{"compound": "BaSi6N8", "space_group": "Imm2", "method": "r2SCAN+SOC", "valence-band spin-splitting energy [meV]": 0.00, "SOC-induced conduction-band spin splitting [meV]": 0.00}
{"compound": "Rb2CeAu2Se4", "space_group": "C2/m", "method": "r2SCAN+SOC", "valence-band spin-splitting energy [meV]": 0.00, "spin-splitting coefficient α_VB [eV Å]": 0.00, "SOC-induced conduction-band spin splitting [meV]": 0.00, "spin-splitting strength α in the conduction band [eV Å]": 0.00}
{"compound": "Tl3VO4", "space_group": "Imm2", "method": "r2SCAN+SOC", "valence-band spin-splitting energy [meV]": 2, "spin-splitting coefficient α_VB [eV Å]": 0.06, "SOC-induced conduction-band spin splitting [meV]": 46}
{"compound": "Rb2LiCuCl4", "space_group": "Fddd", "method": "r2SCAN+SOC", "valence-band spin-splitting energy [meV]": 0.00, "spin-splitting coefficient α_VB [eV Å]": 0.00, "SOC-induced conduction-band spin splitting [meV]": 0.00, "spin-splitting strength α in the conduction band [eV Å]": 0.00}
{"compound": "Na2BaSr2Sn2", "space_group": "R-3m", "method": "r2SCAN+SOC", "valence-band spin-splitting energy [meV]": 0.00, "spin-splitting coefficient α_VB [eV Å]": 0.00, "SOC-induced conduction-band spin splitting [meV]": 0.00, "spin-splitting strength α in the conduction band [eV Å]": 0.00}
{"compound": "BaSeO4", "space_group": "Pnma", "method": "r2SCAN+SOC", "valence-band spin-splitting energy [meV]": 0.00, "spin-splitting coefficient α_VB [eV Å]": 0.00, "SOC-induced conduction-band spin splitting [meV]": 0.00, "spin-splitting strength α in the conduction band [eV Å]": 0.00}
{"compound": "C11H10ClNO2S", "space_group": "P-1", "method": "r2SCAN+SOC", "valence-band spin-splitting energy [meV]": 0.00, "spin-splitting coefficient α_VB [eV Å]": 0.00, "SOC-induced conduction-band spin splitting [meV]": 0.00, "spin-splitting strength α in the conduction band [eV Å]": 0.00}
{"compound": "chlorothiazide (C7H6O4N3S2Cl)", "space_group": "P1", "method": "r2SCAN+SOC", "valence-band spin-splitting energy [meV]": 0.00, "SOC-induced conduction-band spin splitting [meV]": 0.00}
{"compound": "Ca3NBr3", "space_group": "P21/m", "method": "r2SCAN+SOC", "valence-band spin-splitting energy [meV]": 0.00, "spin-splitting coefficient α_VB [eV Å]": 0.00, "SOC-induced conduction-band spin splitting [meV]": 0.00, "spin-splitting strength α in the conduction band [eV Å]": 0.00}
{"compound": "Sr3SnBr4F4", "space_group": "P4mm", "method": "r2SCAN+SOC", "valence-band spin-splitting energy [meV]": 18, "spin-splitting coefficient α_VB [eV Å]": 0.28, "SOC-induced conduction-band spin splitting [meV]": 7, "spin-splitting strength α in the conduction band [eV Å]": 0.16}
{"compound": "Bi3PSe3", "space_group": "P21/m", "method": "r2SCAN+SOC", "valence-band spin-splitting energy [meV]": 0.00, "spin-splitting coefficient α_VB [eV Å]": 0.00, "SOC-induced conduction-band spin splitting [meV]": 0.00, "spin-splitting strength α in the conduction band [eV Å]": 0.00}
{"compound": "CaLuGaO4", "space_group": "Pnma", "method": "r2SCAN+SOC", "valence-band spin-splitting energy [meV]": 0.00, "spin-splitting coefficient α_VB [eV Å]": 0.00, "SOC-induced conduction-band spin splitting [meV]": 0.00, "spin-splitting strength α in the conduction band [eV Å]": 0.00}
{"compound": "AgI4", "space_group": "P1", "method": "r2SCAN+SOC", "valence-band spin-splitting energy [meV]": 55, "SOC-induced conduction-band spin splitting [meV]": 6, "spin-splitting strength α in the conduction band [eV Å]": 0.11}
{"compound": "C19H14Cl2N2O", "space_group": "P-1", "method": "r2SCAN+SOC", "valence-band spin-splitting energy [meV]": 0.00, "spin-splitting coefficient α_VB [eV Å]": 0.00, "SOC-induced conduction-band spin splitting [meV]": 0.00, "spin-splitting strength α in the conduction band [eV Å]": 0.00}
{"compound": "C10H28ClN5O11S", "space_group": "C2", "method": "r2SCAN+SOC", "valence-band spin-splitting energy [meV]": 0.00, "SOC-induced conduction-band spin splitting [meV]": 0.00}
{"compound": "Sn3Te2I2", "space_group": "C2/m", "method": "r2SCAN+SOC", "valence-band spin-splitting energy [meV]": 0.00, "spin-splitting coefficient α_VB [eV Å]": 0.00, "SOC-induced conduction-band spin splitting [meV]": 0.00, "spin-splitting strength α in the conduction band [eV Å]": 0.00}
{"compound": "beta-LiGaO2", "method": "r2SCAN+SOC", "valence-band spin-splitting energy [meV]": 0.00, "SOC-induced conduction-band spin splitting [meV]": 0.00}
{"compound": "SrPbBr4", "space_group": "P2/m", "method": "r2SCAN+SOC", "valence-band spin-splitting energy [meV]": 0.00, "spin-splitting coefficient α_VB [eV Å]": 0.00, "SOC-induced conduction-band spin splitting [meV]": 0.00, "spin-splitting strength α in the conduction band [eV Å]": 0.00}
{"compound": "SrMg2N2", "space_group": "P-3m1", "method": "r2SCAN+SOC", "valence-band spin-splitting energy [meV]": 0.00, "spin-splitting coefficient α_VB [eV Å]": 0.00, "SOC-induced conduction-band spin splitting [meV]": 0.00, "spin-splitting strength α in the conduction band [eV Å]": 0.00}
{"compound": "Cs2N2S", "space_group": "C2/c", "method": "r2SCAN+SOC", "valence-band spin-splitting energy [meV]": 0.00, "spin-splitting coefficient α_VB [eV Å]": 0.00, "SOC-induced conduction-band spin splitting [meV]": 0.00, "spin-splitting strength α in the conduction band [eV Å]": 0.00}
{"compound": "CaZn2(BO3)2", "space_group": "P-3", "method": "r2SCAN+SOC", "valence-band spin-splitting energy [meV]": 0.00, "spin-splitting coefficient α_VB [eV Å]": 0.00, "SOC-induced conduction-band spin splitting [meV]": 0.00, "spin-splitting strength α in the conduction band [eV Å]": 0.00}
{"compound": "KBi(NO3)Cl3", "space_group": "P21/c", "method": "r2SCAN+SOC", "valence-band spin-splitting energy [meV]": 0.00, "spin-splitting coefficient α_VB [eV Å]": 0.00, "SOC-induced conduction-band spin splitting [meV]": 0.00, "spin-splitting strength α in the conduction band [eV Å]": 0.00}
{"compound": "CsBCl4", "space_group": "P42/nmc", "method": "r2SCAN+SOC", "valence-band spin-splitting energy [meV]": 0.00, "spin-splitting coefficient α_VB [eV Å]": 0.00, "SOC-induced conduction-band spin splitting [meV]": 0.00, "spin-splitting strength α in the conduction band [eV Å]": 0.00}
{"compound": "Rb3Sr2PaTe6", "space_group": "C2/m", "method": "r2SCAN+SOC", "valence-band spin-splitting energy [meV]": 0.00, "spin-splitting coefficient α_VB [eV Å]": 0.00, "SOC-induced conduction-band spin splitting [meV]": 0.00, "spin-splitting strength α in the conduction band [eV Å]": 0.00}
{"compound": "NaCa2TcN4", "space_group": "Pmn21", "method": "r2SCAN+SOC", "valence-band spin-splitting energy [meV]": 0.00, "SOC-induced conduction-band spin splitting [meV]": 0.00}
{"compound": "K3PaNb2O9", "space_group": "P-3m1", "method": "r2SCAN+SOC", "valence-band spin-splitting energy [meV]": 0.00, "spin-splitting coefficient α_VB [eV Å]": 0.00, "SOC-induced conduction-band spin splitting [meV]": 0.00, "spin-splitting strength α in the conduction band [eV Å]": 0.00}
{"compound": "Cs2Rb3AuP2", "space_group": "P63/mmc", "method": "r2SCAN+SOC", "valence-band spin-splitting energy [meV]": 0.00, "spin-splitting coefficient α_VB [eV Å]": 0.00, "SOC-induced conduction-band spin splitting [meV]": 0.00, "spin-splitting strength α in the conduction band [eV Å]": 0.00}
{"compound": "NaFeGaH6", "space_group": "P312", "method": "r2SCAN+SOC", "valence-band spin-splitting energy [meV]": 72, "SOC-induced conduction-band spin splitting [meV]": 25}
{"compound": "ordered Sr3As0.5P1.5", "space_group": "P21/c", "method": "r2SCAN+SOC", "valence-band spin-splitting energy [meV]": 0.00, "spin-splitting coefficient α_VB [eV Å]": 0.00, "SOC-induced conduction-band spin splitting [meV]": 0.00, "spin-splitting strength α in the conduction band [eV Å]": 0.00}
{"compound": "YBi7Ti6O24", "space_group": "P1", "method": "r2SCAN+SOC", "valence-band spin-splitting energy [meV]": 8, "SOC-induced conduction-band spin splitting [meV]": 64, "spin-splitting strength α in the conduction band [eV Å]": 0.63}
{"compound": "SnGe3Se4", "space_group": "Pmn21", "method": "r2SCAN+SOC", "valence-band spin-splitting energy [meV]": 7, "SOC-induced conduction-band spin splitting [meV]": 7}
{"compound": "C10H16O10Zn", "space_group": "P-1", "method": "r2SCAN+SOC", "valence-band spin-splitting energy [meV]": 0.00, "spin-splitting coefficient α_VB [eV Å]": 0.00, "SOC-induced conduction-band spin splitting [meV]": 0.00, "spin-splitting strength α in the conduction band [eV Å]": 0.00}